Computed values

HSE06 predicts that copper aluminum oxide (CuAlO₂) (Pna2₁) has a ρ of 4.569 g cm⁻³, a mean NN distance of 1.836 Å, a cell length a of 5.296 Å, a length of lattice vector b of 6.450 Å, a c of 5.214 Å and a ⟨dNN⟩ (Cu site, 4-fold coordination) of 2.155 Å. Experimentally, CuAlO2 (rhombohedral, R-3m) has a density of 5.104 g/cm³ (X-ray).